When Si-doped InSb (F-43m, 4.5×10²⁰ cm⁻³, 3.12% of Sb sites substituted) (periodic array of neutral dopants, at the undoped r2SCAN+rVV10 lattice, no spin-orbit coupling) is calculated with TASK on r2SCAN geometries (remark: not checked against measurements), the hole–dopant scattering potential (rms matrix element × cell volume) for states 0.48 Å⁻¹ apart and 0.25 eV from the band edge is 32 eV Å³. We ran r²SCAN on Si₃Ge:Be (P-4m2, [Be] = 7.5×10²⁰ cm⁻³, 2.08% of Si sites) (ordered alloy, periodic array of neutral dopants, site beside 2 Si and 2 Ge, at the undoped r2SCAN lattice, site symmetry mm2, no spin-orbit coupling) (remark: not checked against measurements; another form is close in energy, and other methods may prefer it) and found that its hole–dopant scattering potential (rms matrix element × cell volume) for states 0.57 Å⁻¹ apart and 0.32 eV from the band edge is 100 eV Å³. We ran TASK on r2SCAN geometries on ZnSe (F-43m) at 6.25% As occupancy of the Se site (1.4×10²¹ As atoms per cm³) (periodic array of neutral dopants, at the undoped r2SCAN lattice, no spin-orbit coupling) (remark: not checked against measurements) and found that its hole–dopant scattering potential (rms matrix element × cell volume) for states 0.78 Å⁻¹ apart and 0.21 eV from the band edge is 150 eV Å³. When AlAs (F-43m) with Be on 6.25% of the Al sites (1.4×10²¹ cm⁻³) (periodic array of neutral dopants, at the undoped r2SCAN lattice, no spin-orbit coupling) is calculated with TASK on r2SCAN geometries (remark: not checked against measurements), the hole–dopant scattering potential (rms matrix element × cell volume) for states 0.78 Å⁻¹ apart and 0.18 eV from the band edge is 42 eV Å³.